Task: estimate the r2SCAN result for the (100) surface plane of YTaO<sub>4</sub> (Pmn2<sub>1</sub>) (7.1 Å thin film).
Answer: electron affinity (EA) 2.26 eV

Q: What does r²SCAN+rVV10 give for Zr<sub>2</sub>Ni<sub>2</sub>GeSb (I-42d)?
A: The formation energy from the elements is -0.78 eV/atom.

Task: estimate the r²SCAN+rVV10 result for a sheet of FeCoPI (Pmm2) (2 layers thick) (remark: doubtful).
Answer: work function Φ 3.07 eV

Task: estimate the r²SCAN+D3(BJ) result for W<sub>2</sub>MoS<sub>4</sub>Te<sub>2</sub> (Cm).
Answer: volume 20.4 Å³ per atom

Task: estimate the HSE06 result for the (100) surface of YScCr2O8 (I-4m2) (10.4 Å film).
Answer: magnetization M 0.17 Bohr magnetons per atom

Task: estimate the PBEsol result for the (111) surface plane of AuCu3-type TbTl<sub>3</sub> (5.4 Å thin film) (remark: not the ground state).
Answer: average nearest-neighbor distance 3.120 angstrom, distance between the top and bottom atomic planes of the slab 2.936 angstrom and minimum distance between any two atoms 3.114 angstrom

Q: What does PBEsol give for LaFe (R-3m)?
A: The volume is 23.8 Å³ per atom.

Q: What does r²SCAN+D3(BJ)+SOC give for a Na substitutional on Ca (Na<sub>Ca</sub>) in BaCaMg (C2/m) (1 in every 12 substituted)?
A: The near-Fermi-level density of states (DOS, window half-width ≈ 0.4 eV) is 1.135 states/eV per atom.

Task: estimate the r²SCAN+rVV10 result for MnPtCu<sub>2</sub> (I4/mmm) (remark: doubtful: it includes the strain energy of another functional's geometry).
Answer: formation energy from the elements -0.32 eV/atom

Task: estimate the MVS result for a neutral N vacancy defect (Vac<sub>N</sub>) in Ti<sub>4</sub>Si<sub>2</sub>CN (P-3m1) (periodic cell with 32 atoms).
Answer: near-Fermi-level density of states (DOS, window half-width ≈ 0.4 eV) 0.451 states/eV per atom

Q: What does r2SCAN give for the (11-20) surface of C40 TaSi2 (P6422) (5.6 Å film)?
A: The near-Fermi-level density of states (DOS, window half-width ≈ 0.2 eV) is 0.520 states/eV per atom.

Q: What does MS-PBEl give for a neutral Ni vacancy defect (Vac<sub>Ni</sub>) (site 1 of 2) in AgNiSO<sub>4</sub>F (P-1) (periodic cell with 32 atoms)?
A: The cell spin magnetic moment is 4 μB and the highest spin magnetic moment among all atomic sites is 1.778 μB.

Q: What does rVV10 give for a sheet of AlB<sub>2</sub>N<sub>3</sub> (P6<sub>3</sub>/mcm) (2 layers thick)?
A: The ionization potential is 5.44 eV.

Q: What does r2SCAN give for ordered BeZn<sub>2.5</sub>Hg<sub>1.5</sub>Te<sub>5</sub> (Pm)?
A: The volume is 29.3 Å³ per atom.

Task: estimate the PET-OMat-S (machine-learned potential) result for TiWCr<sub>2</sub>N<sub>2</sub> (P4mm).
Answer: formation energy from the elements -0.65 eV/atom

Q: What does r2SCAN give for a Fe substitutional on Co (Fe<sub>Co</sub>) (site 3 of 3) in RuCo<sub>6</sub> (R-3m) (dopant: Fe, 4.17%)?
A: The near-Fermi-level density of states (DOS, window half-width ≈ 0.4 eV) is 0.816 states/eV per atom, the near-E<sub>F</sub> spin polarization is -40.79 %, the cell spin magnetic moment is 48.84 μB and the highest spin magnetic moment among all atomic sites is 2.974 μB.

Task: estimate the PBEsol result for an As substitutional on Si (As<sub>Si</sub>) in Y<sub>3</sub>Ag<sub>3</sub>Si<sub>2</sub>Ge (P31m) (1 in every 6 substituted).
Answer: near-Fermi-level density of states (DOS, window half-width ≈ 0.4 eV) 0.222 states/eV per atom

Q: What does MS-B86bl give for Sr<sub>2</sub>SnO<sub>4</sub> (P4<sub>2</sub>/ncm) (remark: doubtful: it includes the strain energy of another functional's geometry)?
A: The formation energy from the elements is -2.30 eV/atom.

Task: estimate the HSEsol result for YAu<sub>4</sub>Sn (P4/mmm).
Answer: calculated energy band gap 0.00 eV

Task: estimate the SevenNet-0 (machine-learned potential) result for Mg<sub>4</sub>La<sub>6</sub>BC (C2/m).
Answer: volume 29.0 Å³ per atom

Q: What does TM give for TiNi3Ge2 (P63/mmc)?
A: The near-Fermi-level density of states (DOS, window half-width ≈ 0.4 eV) is 0.707 states/eV per atom.

Task: estimate the r²SCAN+D3(BJ) result for a sheet of ZrSnS4 (Pmc21) (1 layer).
Answer: cleavage energy E<sub>cl</sub> 0.30 J m⁻²

Task: estimate the MACE-MPA-0 (machine-learned potential) result for a neutral O vacancy defect (Vac<sub>O</sub>) in LiBaOH (P4/nmm) (32-atom supercell, referenced to the pure elements).
Answer: energy of formation 6.61 eV

Q: What does PBEsol give for a neutral Ce antisite on the Ba site (Ce<sub>Ba</sub>) in BaCeI<sub>4</sub> (C2/c) (periodic cell with 24 atoms)?
A: The average outward relaxation of the first-neighbor shell around the defect is -0.114 angstrom and the maximum atomic displacement in the host lattice is 0.194 angstrom.